{"formula": "gaseous Se(OMe)2", "case": "name: dimethoxoselenium", "xc": "ωB97M-V//ωB97X-D3(BJ)", "remark": "not checked against measurements; spin-contaminated", "anion vertical detachment energy [eV]": 2.77}
{"formula": "bare tetragonal SrTiO3(001), TiO2-ended", "case": "etch step *TiF + HF(g) → *TiF-F + H (on 1 O) (HF splitting its H-F bond; once the site has reacted with 1 HF), 1.21 nm² cell", "xc": "ωB97M-V//r2SCAN+rVV10", "remark": "not checked against measurements; a surface atom is also pulled from its site", "reaction energy (from the separated reactants to the product) [eV]": -0.83}
{"formula": "a-InGaZnO4 (cooled at 270 K/ps) with interstitial O", "case": "peroxo site (q = 0 geometry), O(1)–Zn 1.91/1.98 Å, O(2)–Ga 1.91 Å, O(2)–Zn 2.16 Å", "xc": "r²SCAN", "remark": "a learned potential made the glass; not checked against measurements, and a related check on crystals missed; a single hole may be bound too weakly; one site in one model", "effective correlation energy U [eV]": -0.29}
{"formula": "bare TiN(100) slab", "case": "reaction Mo(NtBu)2(NMe2)2 → Mo(NtBu)2(NMe2)* + NMe2* (Mo(NtBu)2(NMe2)2 = bis(tert-butylimido)bis(dimethylamido)molybdenum) at a full inhibitor layer of acetic acid (bound by AcOH → C2H3O2* + ½ H2; 5.6 per nm²), cell footprint 1.78 nm²", "xc": "optB88-vdW//r2SCAN+rVV10", "remark": "not checked against measurements; a higher saddle may lie on the way; a surface atom is drawn up, over an unknown barrier; from a constrained structure, not a true saddle; its electronic state is in doubt; the inhibitors move aside, over an unknown barrier", "activation barrier (from the adsorbed state) [eV]": 3.52}
{"formula": "O-atom loss on electron ionization of gaseous PbO2 (products: PbO⁺ + O + 2 e⁻)", "xc": "PBE0-D3(BJ)//ωB97X-D3(BJ)", "remark": "not checked against measurements", "thermochemical threshold energy at 0 K [eV]": 10.61}
{"formula": "amorphous HfO2 with 6.7 OH per nm², carrying the product of O-H* + RuCp2 → O-Ru(C5H5)* + CpH", "case": "H2 adsorbed, cell footprint 1.19 nm²", "xc": "ωB97M-V//r2SCAN+rVV10", "remark": "not checked against measurements; one patch of a glass that a learned potential made; the reference surface relaxed to a lower form", "molecular adsorption energy (negative if bound) [eV]": -0.26}
{"formula": "polar orthorhombic HfO2 (space group Pca2_1) with 12.5% of the cations replaced by Lu and 12.5% by Nb", "case": "zero stress, single Hf24Lu4Nb4O64 SQS, single domain, axis 1 ∥ long axis, axis 3 ∥ P (fluorite reference)", "xc": "GGA-PBEsol", "remark": "not checked against measurements", "elastic constant C44 [GPa]": 85, "elastic constant C55 [GPa]": 85, "elastic constant C66 [GPa]": 125}
{"formula": "I-doped ZnO (P63mc, 2.78% of O sites substituted, 1.2×10²¹ cm⁻³)", "case": "periodic neutral impurities, r2SCAN lattice of the undoped host, spin-orbit coupling neglected", "xc": "TASK on r2SCAN geometries", "remark": "the same calculation in HSE06 missed its lab check", "rise of the absorption edge (undoped host with as many electrons in rigid bands) [eV]": 1.281, "optical effective mass (undoped host with as many electrons in rigid bands) [m_e]": 0.460, "unscreened plasma energy (undoped host with as many electrons in rigid bands) [eV]": 1.88}
{"formula": "electron-attachment-induced PH3 loss from gas-phase InCl3(PH3) giving InCl3⁻", "xc": "CCSD(T)//ωB97X-D3(BJ)", "remark": "not checked against measurements", "thermochemical threshold energy at 0 K [eV]": -1.72}
{"formula": "gas-phase ligand exchange Rh(hfac)(CO)2 + AlH3 → RhH(CO)2 + AlH2(hfac)", "case": "hfac: hexafluoroacetylacetonate", "xc": "ωB97X-D3(BJ)", "reaction entropy at 298 K and 1 bar [J/(mol K)]": 43.3, "zero-point contribution to the reaction enthalpy [kJ/mol]": 4.6}
{"formula": "gaseous SnH2(OH)2", "case": "name: dihydridodihydroxotin", "xc": "CCSD(T)//ωB97X-D3(BJ)", "remark": "not checked against measurements", "vertical ionization energy [eV]": 11.21, "adiabatic ionization energy [eV]": 10.33, "adiabatic electron affinity [eV]": 0.16, "anion vertical detachment energy [eV]": 1.62}
{"formula": "adsorbate-free Cu(100) surface", "case": "ordered monolayer of the phosphonic acid C18H39O3P (R-PO(OH)2 → RPO3H* + ½ H2, R = octadecyl)", "xc": "r2SCAN+rVV10 on rev-vdW-DF2 geometries", "remark": "this kind of calculation missed its lab check; at one density or more, a proton has passed between the heads, so the equation gives their average form", "packing density with the lowest energy per molecule (out of 3.94, 4.51 and 5.26) [molecules/nm²]": 4.51}
{"formula": "amorphous In-Ga-Zn oxide (In:Ga:Zn = 4:1:1)", "case": "O atom (bonded to 3 In and 1 Ga; 2.63 Å from the defect) at interstitial H (charge -1; as a hydroxyl; nearest metals Zn at 2.3 Å, In at 2.5 Å, In at 2.6 Å, In at 2.6 Å and In at 2.8 Å)", "xc": "LAK on r2SCAN geometries", "remark": "such values missed their lab check; a learned potential made the glass; it may ionize in a larger cell; metals trap two of the electrons, and in HSE06 such forms are almost never as stable as charge +1", "quadrupole coupling C_Q of ¹⁷O [MHz]": 2.58}
{"formula": "isolated Co adatom on a pseudomorphic Au monolayer on Ru(0001)", "xc": "r2SCAN+rVV10", "remark": "not checked against measurements; the added element's arrangement is assumed", "hopping diffusion barrier in the easiest direction [eV]": 0.081}
{"formula": "amorphous 4:2:3 indium-gallium-zinc oxide", "case": "In atom (bonded to 6 O at 2.12 to 2.31 Å), non-defective cell, melt-quench realization 3", "xc": "LAK on r2SCAN geometries", "remark": "such values missed their lab check, which had only other elements; a learned potential made the glass", "quadrupole coupling C_Q of ¹¹⁵In [MHz]": 109}
{"formula": "P21/c ZrO2 with 6.25% of the cations replaced by La and 6.25% by Nb", "case": "Zr28La2Nb2O64 SQS supercell, one configuration, matched to the polar phase's (001) plane at -2% biaxial strain, own lowest-energy orientation", "xc": "r2SCAN+rVV10", "effective coordination number of La": 6.5, "mean bond length of La [Å]": 2.339, "effective coordination number of Zr": 6.5, "mean bond length of Zr [Å]": 2.123, "effective coordination number of Nb": 5.9, "mean bond length of Nb [Å]": 2.010}
{"formula": "clean Si(001)-(2×1)", "case": "reaction SiH2(g) → SiH2* (addition to dangling bonds; the Si atom bridges the two sites) at neighbouring atoms of two dimers in one row (bare Si and bare Si), cell cross-section 2.36 nm² parallel to the surface", "xc": "r2SCAN+rVV10", "remark": "this method missed its lab check on barriers; a lower path may exist; a state with two lone dangling bonds may have a lower, spin-polarized form", "activation barrier (from the adsorbed state) [eV]": 1.15, "reverse barrier [eV]": 1.11}
{"formula": "benzotriazole adsorbed on amorphous SiO2 with 4.1 OH per nm²", "case": "molecular adsorption, coverage 0.69 nm⁻²", "xc": "RPBE-D3//r2SCAN+rVV10", "remark": "the same calculation in r2SCAN+rVV10 missed its lab check; one small patch, and a learned potential made the glass; the surface is metastable, as it has a lower form", "adsorption energy (negative if bound) [eV]": -1.33}
{"formula": "sublimation of 1/2 Ga2(NiPr2)2H4(s) to GaC6H16N(g)", "case": "molecular crystal, C2/c symmetry, primitive-cell Z = 2, hypothetical structure with the Al analogue as template", "xc": "r2SCAN-D4//rev-vdW-DF2", "remark": "the same calculation in rev-vdW-DF2 missed its lab check on differences between like compounds", "static sublimation energy (no vibrations) [kJ/mol]": 128.1, "sublimation enthalpy at 298 K [kJ/mol]": 121.5}
{"formula": "N on O's site in amorphous In-Ga oxide (In:Ga = 1:2)", "case": "Fermi level at the conduction band minimum, against ½N2 and ½O2", "xc": "r²SCAN", "remark": "a learned potential made the glass; not checked against measurements, and a related check on crystals missed", "standard deviation over sites of the formation energy (charge +1) [eV]": 0.42, "standard deviation over sites of the formation energy (charge -1) [eV]": 0.40}
{"formula": "Ti-for-Al substitution at the metastable Σ5 (310)[001] STGB of θ-CuAl2", "case": "one segregated atom for every 0.91 nm² of boundary", "xc": "RPBE", "remark": "not checked against measurements", "Rice-Wang change in the work of separation per solute atom (negative if embrittling) (solute at its most stable site on either fracture surface) [eV]": 0.69}
{"formula": "CH3CH2CH2(a) → CH3CH2CH(a) + H(a) on the Si-terminated (112) face of the tetragonal polymorph of MoSi2", "xc": "harmonic transition-state theory on rev-vdW-DF2", "remark": "this method missed its lab check on barriers; the barrier may be too low, as DFT didn't follow the whole path", "log10 of the forward rate constant in s⁻¹ (200 °C)": -1.1, "log10 of the forward rate constant in s⁻¹ (300 °C)": 1.4, "log10 of the forward rate constant in s⁻¹ (400 °C)": 3.1, "log10 of the backward rate constant in s⁻¹ (300 °C, per site at unit coverages)": 4.2}
{"formula": "a free-standing (0001) film of 8 cation layers cut from α (corundum, R-3c) Al2O3", "case": "indexed on a 4.8 × 4.8 × 13.0 Å cell, at +2% biaxial strain, bare", "xc": "r2SCAN on r2SCAN+rVV10 geometries", "remark": "not checked against measurements", "surface energy (mean of both faces, relative to the equally strained crystal) [J/m2]": 1.67, "energy relative to the bulk α (corundum, R-3c) phase without strain [meV per cation]": 292.7, "energy of the equally strained crystal that it was cut from relative to the bulk α (corundum, R-3c) phase without strain [meV per cation]": 27.6, "magnitude of the difference between its faces' vacuum levels [eV]": 0.01}
{"formula": "isolated neutral Fe–Br atom pair", "case": "spin treatment: unrestricted, state: lowest found", "xc": "scalar-relativistic r2SCAN", "expectation value of S² (2 Å apart)": 3.87}